First-principles data

r2SCAN on r2SCAN+rVV10 geometries predicts that a surface Ge atom (bonded to O and 2 Ge, and to F of the adsorbate; 1.5 Å below the adsorbate-free surface's top heavy atom) beside reacted F2 (split into 2 × F (on Ge)) on OH- and H-passivated Ge(100)-2×1 (one of each per dimer, OH lining one side of the row and H the other) (0.78 nm⁻² coverage) (remark: other products may be lower) has a ground-state q_Bader(Ge) of 1.27 e and a Bader charge on Ge in the core-hole state, including the charge of the hole of 1.23 e.